cubic MgO (space group Fm-3m), substitutional zinc impurity at the magnesium site (Zn_Mg), 1 × 10²⁰ neutral defects per cubic centimeter | r2SCAN + T-matrix and Boltzmann transport (remark: this method missed its lab check) | mean phonon-defect scattering rate (2 THz) 0.37 ns⁻¹ | mean phonon-defect scattering rate (3 THz) 3.2 ns⁻¹ | mean phonon-defect scattering rate (4 THz) 29 ns⁻¹ | mean phonon-defect scattering rate (6 THz) 110 ns⁻¹ | mean phonon-defect scattering rate (8 THz) 32 ns⁻¹ | mean phonon-defect scattering rate (12 THz) 28 ns⁻¹
wurtzite AlN with Zn on 4.17% of the cation sites and V on 2.08% of the cation sites, stress-free, one quasi-random Al45Zn2VN48 cell, lowest unconstrained path found for polarization reversal in 48 formula units | HSE06 on r2SCAN+rVV10 geometries | computed band gap (at the transition state) 2.54 eV
amorphous In2O3, O atom (bonded to 4 In at 2.12 to 2.30 Å), defect-free, quenched sample 1 | r2SCAN with semicore states (remark: such values missed their lab check; a learned potential made the glass) | quadrupole coupling C_Q of ¹⁷O 2.08 MHz
cluster of 2 Nb atoms on Ru(0001), lowest-energy 2D structure, lying flat | r2SCAN+rVV10 | shortest Nb-Nb distance within the cluster 3.20 Å | shortest distance to a surface Ru atom 2.32 Å | net Bader charge on the cluster 1.60 e | net Hirshfeld spin moment on the cluster 0.0 μB | adhesion energy against the free cluster frozen in this shape (positive if bound) 12.33 eV
cubic SiC (space group F-43m), H interstitial at an extrinsic (111) SF, charge state +1 | PBEsol on r2SCAN geometries (remark: not checked against measurements) | segregation energy (on the lowest site in or beside the fault, negative if bound, from the side of the polar fault on which the guest's energy is lower) 0.033 eV
amorphous 4:1:1 indium-gallium-zinc oxide, O atom (bonded to 2 In and 1 Ga at 1.80 to 2.14 Å), quenched sample no. 4, free of defects | LAK on r2SCAN geometries (remark: such values missed their lab check; a learned potential made the glass) | quadrupole coupling C_Q of ¹⁷O 4.66 MHz
amorphous SiO2 with 4.1 OH per nm², etch step (*O)SiF3 + PF3(g) → *OPF2 + SiF4(g) (PF3 breaking the last Si-O back bond; once the site has reacted with 2 HF), at the Si that starts bonded to F at 1.56, F at 1.57, F at 1.57 and O at 1.60 Å, whose 1.60 Å bond breaks, 1.45 nm² cell | transition-state theory on HSE06-D3(BJ)//r2SCAN+rVV10 with a CCSD(T) cluster correction (remark: r2SCAN+rVV10 missed its lab check on barriers; a higher saddle may lie on the way; one patch of a glass that a learned potential made; one site of one small amorphous model; the surface is metastable, as it has a lower form) | log10 of the rate of crossing the barrier in s⁻¹ (from the gas at 1 Torr, per free site, 25 °C) -28.5 | log10 of the rate of crossing the barrier in s⁻¹ (from the gas at 1 Torr, per free site, 250 °C) -16.0 | log10 of the rate of crossing the barrier in s⁻¹ (from the gas at 1 Torr, per free site, 600 °C) -9.2 | log10 of the rate constant of crossing the barrier in s⁻¹ (from the adsorbed state, 25 °C) -21.8 | log10 of the rate constant of crossing the barrier in s⁻¹ (from the adsorbed state, 250 °C) -7.5 | log10 of the rate constant of crossing the barrier in s⁻¹ (from the adsorbed state, 600 °C) 0.1
polar orthorhombic (Pca21) ZrO2 with La on 6.25% of the cation sites, Gd on 6.25% of the cation sites and compensating vacancies on 3.12% of the O sites, stress-free, one quasi-random Zr28La2Gd2O62 cell, single domain, axis 1 the long one and 3 along the polarization as counted from fluorite | PBEsol (remark: not checked against measurements; the polar phase is strongly distorted) | elastic constant C11 293 GPa | elastic constant C22 364 GPa | elastic constant C33 360 GPa | elastic constant C23 133 GPa | elastic constant C13 99 GPa | elastic constant C12 132 GPa
interstitial C solute at the Σ33 (-2 -13 5)/(-3 -3 2) asymmetric grain boundary of bcc Mo, θ = 33.6°, site ranked 24 of 76 by stability with a machine-learned interatomic potential (1 = most stable), 0.72 solute atoms/nm² | r2SCAN | shortest C-Mo distance 2.08 Å | Bader charge of the C solute -1.53 e | Voronoi volume of the C solute 9.9 Å³
clean Ir(111), N atom (bonded to 2 C and Zr; one of 2 alike) of intact adsorbed Zr(NMe2)4, surface coverage 0.98 nm⁻² | r2SCAN ΔSCF on r2SCAN+rVV10 geometries (remark: not checked against measurements) | core-level N 1s binding-energy shift (relative to N bonded to 2 C and Zr in gaseous Zr(NMe2)4, after adding the adsorbate-free surface's work function) 0.07 eV | initial-state part of the N 1s shift (relative to N bonded to 2 C and Zr in gaseous Zr(NMe2)4, after adding the adsorbate-free surface's work function) 1.81 eV | final-state (screening) part of the N 1s shift (relative to N bonded to 2 C and Zr in gaseous Zr(NMe2)4, after adding the adsorbate-free surface's work function) -1.74 eV
gaseous TaMeCl⁺, triplet, cation of: chloro(methyl)tantalum | B2GP-PLYP-D3(BJ)//ωB97X-D3(BJ) (remark: the singlet is spin-contaminated, so the true gap is probably about twice this) | electronic energy of the singlet relative to the triplet 0.15 eV
Si3Ge:C (P-4m2, 4.17% of Si sites, [C] = 1.5×10²¹ cm⁻³), ordered alloy, periodic array of neutral dopants, site beside 4 Si, at the undoped r2SCAN lattice, site symmetry -42m, no spin-orbit coupling | TASK on r2SCAN geometries (remark: not checked against measurements; another form is close in energy, and other methods may prefer it) | band velocity relative to the undoped band's (corrected for the array's band folding, conduction band, at the level that one electron per dopant would reach) 0.96 | spectral weight kept by the unfolded band (conduction band, at the level that one electron per dopant would reach) 91 % | share of the band on C (conduction band, at the level that one electron per dopant would reach) 1.8 % | share of the band on the replaced atom before doping (conduction band, at the level that one electron per dopant would reach) 2.0 %
gas-phase dissociative electron attachment e⁻ + Al(nPr)Cl → Al(nPr) + Cl⁻ | r2SCAN-D4//ωB97X-D3(BJ) (remark: not checked against measurements) | thermochemical threshold energy at 0 K 0.46 eV
(21-33) twin interface in hcp Re | r2SCAN (remark: this method missed its lab check) | grain boundary energy 1.503 J/m² | excess volume per area 0.12 Å
Cu(100) with 3.9 Cl per nm² on its terrace, etch step *CuCl + *Cl → CuCl2(g) (the Cu is an adatom, and takes Cl from the terrace), 1.01 nm² cell | r2SCAN+rVV10 | Bader charge of the reacting Cl atom at the transition state -0.57 e
one CH4 molecule on free-standing nanoporous graphene (one C6 ring removed, 6 edge atoms each passivated by one H) | transition-state theory on r2SCAN+rVV10 (remark: not checked against measurements; rough, by a factor of ten or more; no tunnelling) | log10 of the rate of crossing the barrier through the sheet in s⁻¹ (per opening, from the gas at 1 bar, 25 °C) -44.2 | log10 of the prefactor for crossing the barrier through the sheet in s⁻¹ (per opening, from the gas at 1 bar, 25 °C) 2.3 | log10 of the rate of crossing the barrier through the sheet in s⁻¹ (per opening, from the gas at 1 bar, 400 °C) -17.0 | log10 of the prefactor for crossing the barrier through the sheet in s⁻¹ (per opening, from the gas at 1 bar, 400 °C) 3.6
GaN(0001) (0.75 ML OH + 0.25 ML H2O, occupying all Ga top sites), etch step *Ga + *OH + HCl(g) → *Ga-Cl + H2O(g) (HCl turning OH into H2O), 1.05 nm² surface cell | ωB97M-V//r2SCAN+rVV10 (remark: not checked against measurements; a higher saddle may lie on the way; other bonds change too; the polar slab has an unscreened field; the saddle covers only a later part of the step; the saddle covers only part of the step; the saddle may be that of another motion; the surface is metastable, as it has a lower form) | reverse barrier (from the adsorbed products) 0.20 eV
hydroxylated monoclinic HfO2(-111), with 2.3 terminal OH and 2.3 bridging OH per nm², then modified (OH replaced by Cl: 3.1 per nm²), recoil ejection of Cl from the surface, kick along the outward normal to the Cl atom, which has 2 Cl-Hf bonds to the surface and lies 0.28 Å below the highest atom, 1.31 nm² cell at 0 K, one trajectory after a recoil of 6.889 eV | r2SCAN molecular dynamics (remark: the fragment may still share charge with the slab where its flight was stopped) | force pulling the Cl back (at 8.75 fs) 2.16 eV/Å | force pulling the Cl back (at 17.75 fs) 2.25 eV/Å | force pulling the Cl back (at 28.25 fs) 1.79 eV/Å | force pulling the Cl back (at 38.75 fs) 1.37 eV/Å | force pulling the Cl back (at 52.25 fs) 0.99 eV/Å | force pulling the Cl back (at 65.75 fs) 0.71 eV/Å
gaseous TiF4(OH2), name: aquatetrafluorotitanium | ωB97M-V//ωB97X-D3(BJ) (remark: DFT may falsely share the charge between the ion's pieces) | change in the cation's energy on relaxing from the neutral's geometry (the cation is in loosely held pieces) -1.74 eV
Al–Zn pair (neutral atoms, isolated), head-on impact, CM-frame energies, lowest electronic state obtained | scalar-relativistic PBE0 (remark: not checked against measurements) | distance of closest approach (at 1 eV) 1.992 Å | distance of closest approach (at 3 eV) 1.780 Å | distance of closest approach (at 10 eV) 1.471 Å | distance of closest approach (at 30 eV) 1.167 Å | distance of closest approach (at 100 eV) 0.891 Å | distance of closest approach (at 300 eV) 0.679 Å
amorphous Al2O3 with 7.2 OH per nm², reaction O-H* + MoO2Cl2 → O-MoO2Cl* + HCl at a full inhibitor layer of ethanethiol (bound by EtSH + OH* → C2H5S* + H2O; 4.5 per nm²), less one molecule per cell,, 1.11 nm² cell, gas at 10 Pa | transition-state theory on ωB97M-V//r2SCAN+rVV10 (remark: not checked against measurements; one patch of a glass that a learned potential made; the slab has a lower form; with estimated vibrations) | log10 of the net rate per site in s⁻¹, ignoring competing reactions (250 °C) 3.4 | log10 of the net rate per site in s⁻¹, ignoring competing reactions (400 °C) 2.4 | log10 of the net rate per site in s⁻¹, ignoring competing reactions (550 °C) 1.8
LaF3(0001), reaction La(acac)2* + F* + Sn(acac)2(g) → La(acac)3* + SnF(acac)(g) at a top La atom (originally bonded to 9 F), 1.33 nm² cell | RPBE//r2SCAN+rVV10 (remark: not checked against measurements; a state may be metastable) | reaction energy of the ligand's uptake 1.47 eV
monoclinic ZrO2, carbon-vacancy pair (C_O–V_O), charge-state-specific ground-state geometry | HSE06 (remark: not checked against measurements) | change in formation energy at a hydrostatic volume change of -1.5% (charge 0) 89 meV | change in formation energy at a hydrostatic volume change of +1.5% (charge 0) -74 meV | change in formation energy at -2% biaxial strain in the (001) plane (charge 0) 86 meV | change in formation energy at +2% biaxial strain in the (001) plane (charge 0) -124 meV | change in formation energy at -1% strain under uniaxial stress along [100] (charge 0) 32 meV | change in formation energy at +1% strain under uniaxial stress along [100] (charge 0) -31 meV
nitrided SiO2 on 4H-SiC(11-20), model's 8 Si atoms bonded to two N, one C and one O in the 4H-SiC in a stack | PBEsol on HSE06 geometries (remark: atoms' shifts narrowly missed their lab check; one small model of the interface; the frozen core made Si's shifts 12% too large in test molecules) | mean initial-state Si 2p binding-energy shift (relative to the mean line inside the 4H-SiC) 0.73 eV | lowest initial-state Si 2p binding-energy shift (relative to the mean line inside the 4H-SiC) 0.57 eV | highest initial-state Si 2p binding-energy shift (relative to the mean line inside the 4H-SiC) 1.00 eV